Simulation summary

hydroxylated m-HfO2(-111), OH_t = 2.3 nm⁻² and OH_br = 2.3 nm⁻² (t = terminal, br = bridging), reaction O-Hf(NMe2)3* + O3 → O-Hf(NMe2)2(NMeCH2-OOOH)* (oxidant's insertion; following O-H* + Hf(NMe2)4 → O-Hf(NMe2)3* + HNMe2; the grafted Hf is bonded to two O of the surface), A = 1.31 nm² per surface cell; HSE06-D3(BJ)//r2SCAN+rVV10 (remark: not checked against measurements); E(product) − E(separated reactants): -2.44 eV
ordinary-density a-SiO2 constructed with a bond-switching algorithm, reaction Si-O + HF → Si-F + H-O of one molecule with one Si-O bond, attack at the Si of one SiO4 unit, 1.64 Å bond picked for low final-state energy, leaving O shared by 2 Si with a bridging angle of 143°; r2SCAN on r2SCAN+rVV10 geometries (remark: the same calculation in r2SCAN+rVV10 missed its lab check on reaction energies; the glass is a bond-switching model); net reaction energy E_rxn (reference: molecule in vacuum and empty glass matrix, negative values favorable): -1.15 eV
CO* dissociation to C* and O* on Mo(110) at a precoverage of 12.5 CO nm⁻², in-plane cell area 1.12 nm²; rev-vdW-DF2 (remark: not checked against measurements); reaction energy for separately adsorbed reactants and products: -0.75 eV
Si28B6P4O75 model of BPSG with three B and two P for every 14 Si, reaction P-O + HF → P-F + H-O of one molecule with one P-O bond, one representative 1.57 Å P–O bond in a 134° P–O–Si linkage, with 4 O ligands on the attacked P and 1 P and 1 Si on the leaving O; PBE0-D3(BJ) on r2SCAN+rVV10 geometries (remark: the same calculation in r2SCAN+rVV10 missed its lab check on reaction energies; the glass is a bond-switching model); net reaction energy E_rxn (reference: molecule in vacuum and empty glass matrix, negative values favorable): -0.14 eV
surface reaction CH3NHCH_ads → CH3NHC_ads + H_ads on single-crystal Ni(111); optB88-vdW//rev-vdW-DF2 (remark: not checked against measurements); reaction energy for separately adsorbed reactants and products: -0.64 eV
splitting of chemisorbed MoF3 into adsorbed MoF2 and a fluorine adatom on Si-terminated Mo3Si(110); r2SCAN+rVV10//rev-vdW-DF2 (remark: this method puts whole depositions too far uphill); reaction energy for separately adsorbed reactants and products: 0.05 eV
reaction Ru(chd)(CO)* → Ru(chd)* + CO* on Ru(10-15), chd: 1,3-cyclohexadiene; rev-vdW-DF2 (remark: this method puts whole depositions too far uphill); reaction energy for separately adsorbed reactants and products: -0.37 eV
hydrogen-passivated (2×1) reconstruction of the silicon (001) surface, outside the reaction site, reaction SiH2* → Si* + H2(g) (elimination from an adsorbed fragment; the group's H leaves with one of its own H atoms) bridging the two atoms of one dimer (Si and Si), A = 2.36 nm² per surface cell; HSE06-D3(BJ)//r2SCAN+rVV10 with a CCSD(T) cluster correction (remark: not checked against measurements); reaction energy ΔEr to the isolated products: 1.63 eV; reaction energy to the adsorbed products, before desorption: 1.60 eV; energy of desorption of the gaseous product: 0.04 eV
surface reaction CH3CHCH2_ads → CH2CHCH2_ads + H_ads on single-crystal Rh(111); RPBE//rev-vdW-DF2 (remark: not checked against measurements); reaction energy for separately adsorbed reactants and products: -0.19 eV
reaction Ti(C6H6)* → Ti(cyclo[CCHCHCHCHCH])* + H* on Al-terminated γ-TiAl(110); rev-vdW-DF2 (remark: this method puts whole depositions too far uphill); reaction energy for separately adsorbed reactants and products: 0.39 eV
Si40C44H60 model of a-SiC:H at 42 at% H, reaction Si-CH3 + H2O → Si-OH + CH4 of one molecule with one Si-CH3 bond, arithmetic mean across 3 typical bonds; rev-vdW-DF2 on r2SCAN+rVV10 geometries (remark: the same calculation in r2SCAN+rVV10 missed its lab check on reaction energies; the glass is a bond-switching model); E(reacted glass) + E(gas-phase by-product) − E(pristine glass) − E(gas-phase reactant): -1.19 eV
wurtzite CoO(0001) with 5.7 bridging OH per nm² (a model of cobalt's native oxide), reaction O-H* + Hf(NMe2)4 → O-Hf(NMe2)3* + HNMe2 (Hf(NMe2)4 = tetrakis(dimethylamido)hafnium) at a full inhibitor layer of aniline (bound by aniline + OH* → C6H6N* + H2O; 3.6 per nm²), less one molecule per cell,, 1.40 nm² cell; r2SCAN+rVV10 (remark: not checked against measurements; other bonds change too; the reference layer relaxed to a lower form); final-state energy with products adsorbed, relative to reactants at infinite separation: -0.92 eV; reaction energy between isolated reactants and isolated products: -1.15 eV
amorphous SiBCN with 8% H (modelled as Si28B24N54C8H10), reaction B-N + H2O → B-OH + H-N of one molecule with one B-N bond, at one 1.49 Å bond picked as typical, with the attacked B bonded to 2 N and 1 C, and the leaving N to 1 B and 2 Si at angles of 104° and 129° to the bond; r2SCAN on r2SCAN+rVV10 geometries (remark: the same calculation in r2SCAN+rVV10 missed its lab check on reaction energies; the glass is a bond-switching model; this glass's gap and easiest reactions may be those of defects); net reaction energy E_rxn (reference: molecule in vacuum and empty glass matrix, negative values favorable): -0.59 eV
reaction Al(acac)* → Al* + acac* on Al-terminated θ-CuAl2(001), acac: acetylacetonate; RPBE//rev-vdW-DF2 (remark: this method puts whole depositions too far uphill; the surface itself rearranges); reaction energy for separately adsorbed reactants and products: -0.58 eV
dissociation of adsorbed SiH2OC(CH3)(CHC(CH3)(O)) into acac* and SiH2* on Ir(211), acac: acetylacetonate; RPBE//rev-vdW-DF2 (remark: not checked against measurements; a pose with a barely broken bond is lower); reaction energy for separately adsorbed reactants and products: -0.29 eV
surface reaction CoO(CH2CHCH2)_ads → Co(CH2CHCH2)_ads + O_ads on single-crystal Co(0001); optB88-vdW//rev-vdW-DF2 (remark: this method puts whole depositions too far uphill); reaction energy for separately adsorbed reactants and products: 0.19 eV